At the PBEsol + Kubo-Greenwood level, a-Cu₆₅Al₃₅ (melt-quenched, static structure) (remark: the same calculation in r2SCAN missed its lab check on glasses; one sample is partly crystalline; a learned potential made the glass) shows a residual resistivity of 71.0 μΩ cm.
At the LDA + Kubo-Greenwood on PBEsol geometries level, a-LiAl (melt-quenched, static structure) (remark: the same calculation in r2SCAN missed its lab check on glasses; a learned potential made the glass) shows a residual resistivity of 138 μΩ cm.
At the LDA + Kubo-Greenwood on PBEsol geometries level, randomly located silicon vacancy defects (V_Si) in cubic nickel disilicide (space group Fm3̄m) (12.1 defects per 100 lattice sites, i.e. 18% of the Si sublattice, static lattice, directionally averaged) (remark: not checked against measurements; not fully relaxed) shows a residual resistivity of 117 μΩ cm and a residual resistivity per defect concentration of 9.7 μΩ cm per % of sites.
According to LDA + Kubo-Greenwood on PBEsol geometries, H atoms randomly occupying interstitial sites in cubic scandium trialuminide (space group Pm3̄m) (2.9 for every 100 sites of the host lattice, starting from the site picked by a DFT search, stationary atoms, mean over transport directions) (remark: not checked against measurements; the extrapolation to zero broadening is over 20% unsure; the interstitials may not be on their most stable site; another site could change it twofold or more) has a residual resistivity of 5.6 μΩ cm and a residual resistivity per defect concentration of 1.9 μΩ cm per % of sites.
According to LDA + Kubo-Greenwood on PBEsol geometries, randomly distributed Si_Ru substitutional defects in cubic ruthenium monosilicide (space group Pm3̄m) (11.8 defects per 100 lattice sites, i.e. 24% of the Ru sublattice, static lattice, directionally averaged) (remark: not checked against measurements; the true value may be far higher, owing to localization; the lattice partly rebuilt itself on relaxing; a cell changed shape, which a film might not allow; not fully relaxed) has a residual resistivity of 359 μΩ cm and a residual resistivity per defect concentration of 30 μΩ cm per % of sites.
At the PBEsol + Kubo-Greenwood level, amorphous Ir65B35 (melt-quenched, atoms at rest) (remark: the same calculation in r2SCAN missed its lab check on glasses; a learned potential made the glass) shows a residual resistivity of 136 μΩ cm.
At the LDA + Kubo-Greenwood on PBEsol geometries level, O atoms randomly occupying interstitial sites in tetragonal tungsten silicide (space group I4/mmm) (3.2 defects per 100 lattice sites, static lattice, directionally averaged) (remark: not checked against measurements; over 15% unsure, as the sampled cells differ; the extrapolation to zero broadening is over 20% unsure; the cells have too few levels near the Fermi level for a sure extrapolation; the host has few or slow carriers, so it may be off severalfold) shows a residual resistivity of 121 μΩ cm and a residual resistivity per defect concentration of 38 μΩ cm per % of sites.
At the LDA + Kubo-Greenwood on PBEsol geometries level, randomly placed interstitial H atoms in MoSi2 (space group I4/mmm) (5.8 per 100 lattice sites, atoms at rest, averaged over directions) (remark: not checked against measurements; the extrapolation to zero broadening is over 20% unsure; may be somewhat high, as the method gives the perfect crystal a resistivity too; the host has few or slow carriers, so it may be off severalfold) shows a residual resistivity of 11.3 μΩ cm and a residual resistivity per defect concentration of 1.9 μΩ cm per % of sites.
At the LDA + Kubo-Greenwood on PBEsol geometries level, randomly distributed Si_Ru substitutional defects in hexagonal elemental ruthenium (space group P6₃/mmc) (3.1 defects per 100 lattice sites, static lattice, directionally averaged) (remark: not checked against measurements) shows a residual resistivity of 22.5 μΩ cm and a residual resistivity per defect concentration of 7.2 μΩ cm per % of sites.
At the LDA + Kubo-Greenwood on PBEsol geometries level, N atoms randomly occupying interstitial sites in hexagonal titanium (space group P6₃/mmc) (12.0 defects per 100 lattice sites, static lattice, directionally averaged) (remark: not checked against measurements) shows a residual resistivity of 111 μΩ cm and a residual resistivity per defect concentration of 9.3 μΩ cm per % of sites.
According to PBEsol + Kubo-Greenwood, randomly distributed P_Si substitutional defects in orthorhombic nickel monosilicide (space group Pnma) (12.0 defects per 100 lattice sites, i.e. 24% of the Si sublattice, static lattice, directionally averaged) (remark: not checked against measurements) has a residual resistivity of 25.9 μΩ cm and a residual resistivity per defect concentration of 2.2 μΩ cm per % of sites.
According to PBEsol + Kubo-Greenwood, randomly located titanium vacancy defects (V_Ti) in cubic titanium(IV) carbide (space group Fm3̄m) (2.9 defects per 100 lattice sites, i.e. 6% of the Ti sublattice, static lattice, directionally averaged) (remark: not checked against measurements) has a residual resistivity of 93.3 μΩ cm and a residual resistivity per defect concentration of 32 μΩ cm per % of sites.